Computed values

[PET-OMat-S (machine-learned potential)] W₄Pd intermetallic in Fmmm: formation energy from the elements = 0.06 eV per atom
[rMS-RPBEl] ordered Ba₀.₅Sr₀.₅Ga₂ in P6/mmm (remark: doubtful: it includes the strain energy of another functional's geometry): formation energy from the elements = -0.49 eV per atom
[PET-OMat-S (machine-learned potential)] La2C2N4IBr in Pm: formation energy from the elements = -1.15 eV per atom
[PET-OMAD-S (machine-learned potential)] Hf₃NbC₄ (hafnium niobium carbide) in Pmmm: formation energy from the elements = -0.95 eV per atom
[PBEsol] InB₄P₃As₂ in I-4m2: formation energy from the elements = -0.15 eV per atom
[LDA] InAu2Sb in Pmmm: formation energy from the elements = 0.02 eV per atom
[MS-B86bl] ordered Mg₀.₅Cd₀.₅O in Pmmn (remark: doubtful: it includes the strain energy of another functional's geometry): formation energy from the elements = -1.69 eV per atom
[PET-OMAD-S (machine-learned potential)] Sc4AgAl3 in Pmmm: formation energy from the elements = -0.42 eV per atom